Computed values

When Hf3Pd2Pt [P2_1/m] is calculated with DFT (r2SCAN), the electrons per atom (filled shells, Hf 5d) is 2.9, the band centre from the Fermi level (filled shells, Hf 5d) is -2.72 eV, the electrons per atom (filled shells, Pd 4d) is 9.1, the band centre from the Fermi level (filled shells, Pd 4d) is -4.14 eV, the electrons per atom (filled shells, Pt 5d) is 8.8 and the band centre from the Fermi level (filled shells, Pt 5d) is -4.37 eV.